rev-vdW-DF2 gives the reaction Ru(dmpd)2* → Ru(dmpd)* + dmpd* on Ru(10-15) precovered with 5.9 O per nm² (1.69 nm² cell, dmpd: 2,4-dimethylpentadienyl) (remark: this method missed its lab check on clean surfaces' barriers; the layer rearranges into a higher form than its reference, and a lower one may exist; the search may have missed a lower arrangement of the layer; only an estimate, as no saddle converged; it binds differently on the clean surface; DFT didn't follow the whole path; the clean surface's value is doubtful) a ΔETS relative to the clean surface (gas-phase reference for both) of 2.39 eV.
r²SCAN+rVV10//rev-vdW-DF2 predicts that the SiH₃N(CH₃)₂* → SiH₂N(CH₃)₂* + H* step on CoSi₂(111) with Si termination and 3.4 EtCp per nm² preadsorbed (supercell area of 1.49 nm²) (remark: the same calculation in rev-vdW-DF2 missed its lab check on clean surfaces' barriers; the layer has a lower arrangement that the search missed; the barrier may be too high, as the path starts above the reactants' lowest state; the clean surface was searched harder than the layer; it binds differently on the clean surface; the clean surface's cell may differ in width; the clean surface's value is doubtful) has a ΔETS relative to the clean surface (gas-phase reference for both) of 2.10 eV.